DFT results

We ran r2SCAN on LaRhGa2Al4 in P4/mmm and found that its unscreened Drude plasma frequency ħω_p is 4.68 eV, its lowest of the three principal unscreened plasma energies is 4.06 eV, its lowest plasmon energy is 14.75 eV, its LSPR quality factor −ε′/ε″ (λ = 633 nm) is 0.07, its solar absorptance αs (opaque) is 41 % and its light transmittance τv of a 10 nm layer is 26 %.

We ran r2SCAN on hexagonal YbEuSi4N7 in P63mc and found that its unscreened Drude plasma frequency ħω_p is 0.46 eV, its lowest of the three principal unscreened plasma energies is 0.07 eV, its lowest plasmon energy is 19.84 eV, its solar absorptance αs (opaque) is 84 %, its light transmittance τv of a 10 nm layer is 91 % and its hyperbolic window width is 0.00 eV.

When monoclinic InAu6Zr in C2/m is calculated with r2SCAN, the unscreened Drude plasma frequency ħω_p is 3.86 eV, the lowest of the three principal unscreened plasma energies is 2.99 eV, the lowest plasmon energy is 11.17 eV, the LSPR quality factor −ε′/ε″ (λ = 633 nm) is 0.33, the solar absorptance αs (opaque) is 36 % and the light transmittance τv of a 10 nm layer is 19 %.

We ran r2SCAN on cubic Pd3LaO4 in Pm-3n and found that its unscreened Drude plasma frequency ħω_p is 2.43 eV, its lowest plasmon energy is 22.53 eV, its solar absorptance αs (opaque) is 63 %, its light transmittance τv of a 10 nm layer is 47 % and its average interband contribution to Im(ε) in the 800–2500 nm range is 8.6.

We ran r2SCAN on Mg2Pt4AlSi3 in P-4m2 and found that its unscreened Drude plasma frequency ħω_p is 4.77 eV, its lowest of the three principal unscreened plasma energies is 4.53 eV, its lowest plasmon energy is 19.02 eV, its LSPR quality factor −ε′/ε″ (λ = 633 nm) is 0.35, its solar absorptance αs (opaque) is 37 % and its light transmittance τv of a 10 nm layer is 30 %.

When tetragonal Rh5Hf4Ca in P4/mmm is calculated with r2SCAN, the unscreened Drude plasma frequency ħω_p is 4.40 eV, the lowest of the three principal unscreened plasma energies is 3.56 eV, the lowest plasmon energy is 12.00 eV, the LSPR quality factor −ε′/ε″ (λ = 633 nm) is 0.27, the solar absorptance αs (opaque) is 43 % and the light transmittance τv of a 10 nm layer is 45 %.

We ran r2SCAN on orthorhombic Au3Sc7N2 in Cmmm and found that its unscreened Drude plasma frequency ħω_p is 2.37 eV, its lowest of the three principal unscreened plasma energies is 1.58 eV, its lowest plasmon energy is 12.68 eV, its solar absorptance αs (opaque) is 53 %, its light transmittance τv of a 10 nm layer is 32 % and its hyperbolic window width is 0.00 eV.

When cubic ZnAu2Ni in Fm-3m is calculated with r2SCAN, the unscreened Drude plasma frequency ħω_p is 7.43 eV, the LSPR quality factor −ε′/ε″ (λ = 633 nm) is 0.52, the solar absorptance αs (opaque) is 32 %, the light transmittance τv of a 10 nm layer is 29 % and the average interband contribution to Im(ε) in the 800–2500 nm range is 13.

When tetragonal PdPrSb2 in P4/nmm is calculated with r2SCAN+rVV10, the unscreened Drude plasma frequency ħω_p is 4.00 eV, the lowest of the three principal unscreened plasma energies is 2.38 eV, the lowest plasmon energy is 15.26 eV, the LSPR quality factor −ε′/ε″ (λ = 633 nm) is 0.35, the solar absorptance αs (opaque) is 40 % and the light transmittance τv of a 10 nm layer is 39 %.

We ran r2SCAN on orthorhombic GaIrGe2 in Cmcm and found that its unscreened Drude plasma frequency ħω_p is 3.18 eV, its lowest of the three principal unscreened plasma energies is 1.75 eV, its lowest plasmon energy is 18.89 eV, its solar absorptance αs (opaque) is 48 %, its light transmittance τv of a 10 nm layer is 18 % and its hyperbolic window width is 0.07 eV.

When orthorhombic AuCu6Pd5 in Cmmm is calculated with r2SCAN, the unscreened Drude plasma frequency ħω_p is 5.85 eV, the LSPR quality factor −ε′/ε″ (λ = 633 nm) is 0.51, the solar absorptance αs (opaque) is 35 %, the light transmittance τv of a 10 nm layer is 27 %, the hyperbolic window width is 0.00 eV and the average interband contribution to Im(ε) in the 800–2500 nm range is 28.

When Sr5Pt2Au in I4/mcm is calculated with r2SCAN, the unscreened Drude plasma frequency ħω_p is 2.35 eV, the lowest of the three principal unscreened plasma energies is 2.21 eV, the lowest plasmon energy is 7.01 eV, the LSPR quality factor −ε′/ε″ (λ = 633 nm) is 0.42, the solar absorptance αs (opaque) is 46 % and the light transmittance τv of a 10 nm layer is 39 %.